{"formula": "Sr2SbBr", "sg": "I4_1/amd", "xc": "HSE06", "formation enthalpy [eV/atom]": -1.66}
{"formula": "ZrIn2Ga", "sg": "I4/mmm", "xc": "LDA", "formation enthalpy [eV/atom]": -0.41}
{"formula": "CaGeF4", "sg": "Amm2", "xc": "PET-MAD-S 1.6 (machine-learned potential)", "formation enthalpy [eV/atom]": -3.14}
{"formula": "EuC2", "sg": "I4/mmm", "xc": "HSE06", "formation enthalpy [eV/atom]": -0.05, "lab value": "EuC2 (phase not stated): formation enthalpy -38.3 kJ/mol (298 K)"}
{"formula": "Y3CuS6", "sg": "P-1", "xc": "MACE-MPA-0 (machine-learned potential)", "formation enthalpy [eV/atom]": -1.49}
{"formula": "Sc2SbSe", "sg": "R-3m", "xc": "AM05", "formation enthalpy [eV/atom]": -1.29}
{"formula": "Pt5Al", "sg": "Cmmm", "xc": "PBEsol", "formation enthalpy [eV/atom]": -0.47}
{"formula": "Sb4O2S2TeSe", "sg": "Cm", "xc": "PBEsol", "remark": "doubtful: it includes the strain energy of another functional's geometry", "formation enthalpy [eV/atom]": -0.53}
{"formula": "Pb3SnSe2Te2", "sg": "Fmm2", "xc": "optB86b-vdW", "formation enthalpy [eV/atom]": -0.43}
{"formula": "NbMnRuIr", "sg": "F-43m", "xc": "LAK", "remark": "doubtful: it includes the strain energy of another functional's geometry", "formation enthalpy [eV/atom]": -0.57}
{"formula": "SrGa2Se4", "sg": "I422", "xc": "PBEsol", "formation enthalpy [eV/atom]": -1.03}
{"formula": "Pt2RbCsFr2H4", "sg": "Amm2", "xc": "PBEsol+SOC", "remark": "doubtful: it includes the strain energy of another functional's geometry", "formation enthalpy [eV/atom]": -0.23}
{"formula": "Na2CdSiSe2Te2", "sg": "C2", "xc": "PBEsol", "formation enthalpy [eV/atom]": -0.58}
{"formula": "BiSc4As2Te", "sg": "Cmmm", "xc": "PBEsol", "formation enthalpy [eV/atom]": -1.12}
{"formula": "RuTi4", "sg": "I4/m", "xc": "r²SCAN", "formation enthalpy [eV/atom]": -0.35}
{"formula": "Ga2InSb3", "sg": "I-4m2", "xc": "BLYP", "formation enthalpy [eV/atom]": -0.22}
{"formula": "In2Pd3Ge", "sg": "P6/mmm", "xc": "LDA", "formation enthalpy [eV/atom]": -0.36}
{"formula": "Au2P2SeS3", "sg": "P1", "xc": "rev-vdW-DF2", "remark": "doubtful: it includes the strain energy of another functional's geometry", "formation enthalpy [eV/atom]": -0.11}
{"formula": "In2AlP2Bi", "sg": "P-3m1", "xc": "PBEsol+D3", "remark": "doubtful: it includes the strain energy of another functional's geometry", "formation enthalpy [eV/atom]": -0.13}
{"formula": "TiIrGeSi", "sg": "Cmmm", "xc": "r2SCAN+SOC", "remark": "doubtful: it includes the strain energy of another functional's geometry", "formation enthalpy [eV/atom]": -0.33}
{"formula": "HfTeSe", "sg": "C2/m", "xc": "HSE06+D3(BJ)", "remark": "doubtful: it includes the strain energy of another functional's geometry", "formation enthalpy [eV/atom]": -1.24}
{"formula": "InNb2B2", "sg": "Cmmm", "xc": "PET-MAD-S 1.6 (machine-learned potential)", "formation enthalpy [eV/atom]": -0.49}
{"formula": "InRbBr3", "sg": "Imm2", "xc": "optB86b-vdW", "remark": "doubtful: it includes the strain energy of another functional's geometry", "formation enthalpy [eV/atom]": -1.42}
{"formula": "Hf4AsSnN2", "sg": "P-6m2", "xc": "LDA", "remark": "doubtful: it includes the strain energy of another functional's geometry", "formation enthalpy [eV/atom]": -1.40}